Calculations on SnSbTe3 in P2_1/m, no. 11 with r2SCAN+rVV10 yield an elastic modulus c46 of 0.8 GPa.

With r2SCAN+rVV10, we obtain for Sr5Sb3 in P6_3/mcm, no. 193 an elastic modulus c11 of 84.9 GPa, an elastic modulus c12 of 21.7 GPa, an elastic modulus c13 of 16.3 GPa, an elastic modulus c33 of 44.8 GPa and an elastic modulus c44 of 17.6 GPa.